DFT results

Compound	Case	Method	Remark	Result
reaction Ir(CH2CHCHCH2)(Cp)* → Ir(CH2CHCHCH)(Cp)* + H* on Ir(100)	-	r²SCAN+rVV10//rev-vdW-DF2	the same calculation in rev-vdW-DF2 missed its lab check	activation barrier from the adsorbed reactant 1.56 eV; energy of the transition state relative to the gas-phase reactant -0.33 eV
reaction Si3H8* → SiH3SiH2* + SiH3* on the Ru/Si termination of CsCl-type RuSi(110) precovered by Si at 14.4 per nm²	0.97 nm² surface supercell	RPBE//rev-vdW-DF2	the reactant is unbound in this method, so this means little	activation barrier from the adsorbed reactant 1.33 eV
the reaction Rh(MeCp)* → Rh(cyclo[C(CH2)CHCHCHCH])* + H* on Rh(211) precovered with 5.6 O per nm²	1.07 nm² cell	optB88-vdW//rev-vdW-DF2	the same calculation in rev-vdW-DF2 missed its lab check on clean surfaces' barriers; the search may have missed a lower arrangement of the layer	activation barrier from the adsorbed reactant 0.92 eV; reverse activation barrier from the separately adsorbed products 0.94 eV
elementary step CCC* → C2* + C* on the Al/Cu-terminated (101) surface of θ-CuAl2	-	RPBE//rev-vdW-DF2	the surface itself rearranges	activation barrier from the adsorbed reactant 1.55 eV
the reaction MoF6* → MoF5* + F* on Mo(321) precovered with 10.8 O per nm²	1.11 nm² cell	RPBE//rev-vdW-DF2	the layer rearranges into a higher form than its reference, and a lower one may exist; it may split as it lands; further bonds break past the saddle	activation barrier from the adsorbed reactant 0.29 eV
the reaction Ru(Me-amd)2(CO)2* → Ru(CH3NC(CH3)NCH2)(Me-amd)(CO)2* + H* on Ru(0001) precovered with 7.5 O per nm²	1.59 nm² cell, Me-amd: N,N'-dimethylacetamidinate	optB88-vdW//rev-vdW-DF2	the same calculation in rev-vdW-DF2 missed its lab check on clean surfaces' barriers	activation barrier from the adsorbed reactant 0.55 eV; energy of the transition state relative to the gas-phase reactant -2.91 eV
the reaction Ru(CO)3* → Ru(CO)2* + CO* on Al/Ru-terminated RuAl(110)	-	r²SCAN+rVV10//rev-vdW-DF2	the same calculation in rev-vdW-DF2 missed its lab check; the slab's lower magnetic state isn't used	activation barrier from the adsorbed reactant 0.09 eV
reaction Hf(N(CH3)2)4(NH2)* → Hf(N(CH3)2)4(NH)* + H* on Hf/N-terminated HfN(100)	-	optB88-vdW//rev-vdW-DF2	the same calculation in rev-vdW-DF2 missed its lab check	activation barrier from the adsorbed reactant 1.18 eV
elementary step HI* → H* + I* on the Si-terminated NiSi2(111) surface bearing 6.9 pre-adsorbed I per nm²	1.15 nm² surface supercell	RPBE//rev-vdW-DF2	an adsorbed state may be short-lived; the reactant is unbound in this method, so this means little	activation barrier from the adsorbed reactant 0.76 eV
elementary step CH3NH2* → CH3NH* + H* on the Al/Cu-terminated η2-CuAl(001) surface, with cell axes ordered b < c < a	-	RPBE//rev-vdW-DF2	-	activation barrier from the adsorbed reactant 1.10 eV; energy of the transition state relative to the gas-phase reactant 0.30 eV
dissociation of adsorbed SiHCl3 into adsorbed SiHCl2 and Cl on CH2CHCH2-precovered Ni/Si-terminated NiSi(111) (1.7 CH2CHCH2/nm²)	1.16 nm² surface supercell	optB88-vdW//rev-vdW-DF2	the same calculation in rev-vdW-DF2 missed its lab check on clean surfaces' barriers; the saddle is mainly another motion than the bond's breaking	activation barrier from the adsorbed reactant 0.29 eV; reverse activation barrier from the separately adsorbed products 1.76 eV; energy of the transition state less that on the clean surface, both relative to the gas -0.54 eV
Si3H8* → SiH3SiH2* + SiH3* step on Si-terminated TaSi2(10-12) already holding 7.9 CH3* per nm²	1.53 nm² surface supercell	rev-vdW-DF2	this method missed its lab check on clean surfaces' barriers; the surface itself rearranges; the layer rearranges into a lower form than its reference; an adsorbed state may be short-lived; it may split as it lands; the layer has a lower arrangement that the search missed; counts from the reactant's rearranged layer; the top may be too high, as its layer is in a higher form than the reactant's; further bonds break past the saddle	activation barrier from the adsorbed reactant 1.05 eV
reaction SiH3Cl* → SiH3* + Cl* on Si-terminated CoSi2(111) precovered with 1.8 PF3 per nm²	1.12 nm² surface supercell	RPBE//rev-vdW-DF2	the reactant is unbound in this method, so this means little	activation barrier from the adsorbed reactant 0.95 eV
reaction Ti(C6H6)* → Ti(cyclo[CCHCHCHCHCH])* + H* on Si/Ti-terminated Ti5Si3(0001)	-	RPBE//rev-vdW-DF2	the program warned about an electronic state	activation barrier from the adsorbed reactant 0.56 eV
the reaction NiCp(NO)* → Ni(Cp)* + NO* on Al/Ni-terminated NiAl(110) precovered with 22.4 Ni per nm²	0.94 nm² cell	optB88-vdW//rev-vdW-DF2	the same calculation in rev-vdW-DF2 missed its lab check on clean surfaces' barriers; the surface itself rearranges; the layer rearranges into a higher form than its reference, and a lower one may exist; an adsorbed state may be short-lived	activation barrier from the adsorbed reactant 0.46 eV
decomposition of surface-bound CH3NCH2 to surface-bound CH2NCH2 and hydrogen adatom on Pt(111)	-	r²SCAN+rVV10//rev-vdW-DF2	the same calculation in rev-vdW-DF2 missed its lab check	activation barrier from the adsorbed reactant 0.77 eV; energy of the transition state relative to the gas-phase reactant -1.22 eV
the reaction CH2C(C)CH2* → CH2CC* + CH2* on Al-terminated Ni2Al3(10-11)	-	r²SCAN+rVV10//rev-vdW-DF2	the same calculation in rev-vdW-DF2 missed its lab check	activation barrier from the adsorbed reactant 1.65 eV
SiBr2CH3* dissociation to CH3* and SiBr2* on the silicon-terminated hexagonal MoSi2(10-11) surface	-	optB88-vdW//rev-vdW-DF2	the same calculation in rev-vdW-DF2 missed its lab check; only an estimate, as no saddle converged	activation barrier from the adsorbed reactant 0.74 eV
the reaction Si2Cl6* → SiCl2SiCl3* + Cl* on Si-terminated C54-TiSi2(111) precovered with 13.2 F per nm²	1.36 nm² cell	rev-vdW-DF2	this method missed its lab check on clean surfaces' barriers; the surface itself rearranges; the layer rearranges into a lower form than its reference; the layer has a lower arrangement that the search missed; counts from the reactant's rearranged layer; the top may be too high, as its layer is in a higher form than the reactant's; the search may have missed a lower arrangement of the layer; may include a further rebuilding of the surface; the layer is metastable; the barrier may be too low, as DFT didn't follow the whole path	activation barrier from the adsorbed reactant 1.27 eV